When Pt2S2SeTe (space group Pm) (+0.75% shear strain between [010] and [100]) is calculated with LDA, the density of electronic states g(E) within roughly 0.2 eV on either side of the Fermi level is 0.249 states/eV per atom.
When Sc2C (space group R-3m, rhombohedral) is calculated with r²SCAN, the density of electronic states g(E) within roughly 0.2 eV on either side of the Fermi level is 0.635 states/eV per atom, the Fermi-surface average of v_F is 1.852 10⁵ m/s, the free-carrier plasma energy averaged over all directions is 1.781 eV, the free-carrier plasma energy in the ab plane is 2.129 eV, the intraband plasma frequency ω_p (E ∥ c) is 0.672 eV and the ρ_0λ averaged over transport directions is 29.09 10⁻¹⁶ Ω m².
When CsCdBi (space group P4/nmm, tetragonal) (+3.6% shear strain between [100] and [001]) is calculated with r²SCAN+SOC, the density of electronic states g(E) within roughly 0.2 eV on either side of the Fermi level is 0.119 states/eV per atom.
When LuMnNO (space group P4/mmm, tetragonal) is calculated with r²SCAN+rVV10 (remark: not the ground state), the density of electronic states g(E) within roughly 0.2 eV on either side of the Fermi level is 0.116 states/eV per atom, the electron spin polarization in an energy window around E_F is 30.36 % and the maximum atom-resolved spin moment is 4.289 Bohr magnetons.